Q: What does r2SCAN+rVV10 give for the magnesium gallium selenide Mg₃Ga₂Se₆ in R3 (300 K)?
A: The lattice thermal conductivity along the a axis is 4.1 W/m-K, the phonon thermal conductivity along b is 4.1 W/m-K and the c-axis phonon thermal conductivity kph is 4.5 W/m-K.

Task: estimate the r2SCAN meta-GGA result for the calcium indium sulfide CaIn₂S₄ in Cccm (300 K).
Answer: median group speed of heat-carrying modes in the direction of best heat conduction 2.1 km s⁻¹ and median heat-carrier lifetime in the most thermally conductive direction 5.1 ps

Q: What does HSE06 + SOC give for holes in the valence band of hafnium zirconium oxide HfZr₃O₈ in I-42m?
A: The S (900 K, doping 1e+18 cm⁻³) is 898 μV/K, the S (900 K, doping 1e+19 cm⁻³) is 700 μV/K, the S (900 K, doping 1e+20 cm⁻³) is 501 μV/K and the S (900 K, doping 1e+21 cm⁻³) is 304 μV/K.

Task: estimate the r2SCAN + SOC result for holes in Cu3PO4 in I-42m (remark: The undoped crystal's own electrons and holes change the coefficient by 10 μV/K or more up to 10²¹ per cm³ at 300 K, up to 10²¹ at 600 K and up to 10²¹ at 900 K, and the second set's often at heavier doping and lower temperature too. Those values, of which some even have their sign reversed, hang on the overlap, and on giving electrons and holes the same relaxation time. r2SCAN can close a real gap. HSE06 gives these bands a gap of 1.26 eV).
Answer: S (600 K, doping 1e+18 cm⁻³) -28 μV/K, S (600 K, doping 1e+19 cm⁻³) -28 μV/K, S (600 K, doping 1e+20 cm⁻³) -23 μV/K and S (600 K, doping 1e+21 cm⁻³) 16 μV/K

Q: What does r2SCAN meta-GGA give for BaCaC₂O₆ in P2₁/m?
A: The vibrational free energy at 50 K is 97 meV per atom, the vibrational free energy at 100 K is 95 meV per atom, the vibrational free energy at 200 K is 84 meV per atom, the vibrational free energy at 298 K is 67 meV per atom, the vibrational free energy at 600 K is -18 meV per atom and the vibrational free energy at 1000 K is -181 meV per atom.

Task: estimate the r2SCAN + SOC result for holes in the valence band of Ba₃Te₂S in P-3m1.
Answer: S (600 K, doping 1e+18 cm⁻³) 552 μV/K, S (600 K, doping 1e+19 cm⁻³) 357 μV/K, S (600 K, doping 1e+20 cm⁻³) 186 μV/K and S (600 K, doping 1e+21 cm⁻³) 89 μV/K

Task: estimate the r2SCAN meta-GGA result for the gold rhodium sulfide AuRhS₂ in C2/c.
Answer: rms atomic displacement of gold per Cartesian direction at 0 K 0.038 angstrom, rms atomic displacement of rhodium per Cartesian direction at 0 K 0.032 angstrom and rms atomic displacement of sulfur per Cartesian direction at 0 K 0.044 angstrom

Q: What does r2SCAN+rVV10 give for the bismuth indium telluride BiInTe in Pnma?
A: The √⟨u_a²⟩ of Bi at 298 K is 0.129 angstrom, the b-axis RMS displacement of Bi at 298 K is 0.124 angstrom, the rms vibrational amplitude of bismuth in the c direction at 298 K is 0.138 angstrom, the √⟨u_a²⟩ of In at 298 K is 0.123 angstrom, the b-axis RMS displacement of In at 298 K is 0.127 angstrom and the rms vibrational amplitude of indium in the c direction at 298 K is 0.151 angstrom.

Q: What does r2SCAN meta-GGA give for the thallium indium sulfide TlInS₂ in R-3m?
A: The rms vibrational amplitude of thallium in the c direction at 298 K is 0.194 angstrom, the rms displacement of Tl perpendicular to c at 298 K is 0.150 angstrom, the rms vibrational amplitude of indium in the c direction at 298 K is 0.116 angstrom, the rms displacement of In perpendicular to c at 298 K is 0.093 angstrom, the rms vibrational amplitude of sulfur in the c direction at 298 K is 0.108 angstrom and the rms displacement of S perpendicular to c at 298 K is 0.100 angstrom.

Q: What does r2SCAN meta-GGA give for Cu₂Y₂O₂TeSe in P4mm?
A: The average longitudinal optical (LO) phonon energy is 34 meV.

Task: estimate the r2SCAN meta-GGA result for Ba2V2Te2O11 in P21/m.
Answer: static k value 16.2

Task: estimate the r2SCAN+U result for MgV₂O₁₀P₂ in C2/m.
Answer: √⟨u_a²⟩ of P at 298 K 0.067 angstrom, b-axis RMS displacement of P at 298 K 0.068 angstrom, rms vibrational amplitude of phosphorus in the c direction at 298 K 0.058 angstrom, √⟨u_a²⟩ of O at 298 K 0.085 angstrom, b-axis RMS displacement of O at 298 K 0.097 angstrom and rms vibrational amplitude of oxygen in the c direction at 298 K 0.087 angstrom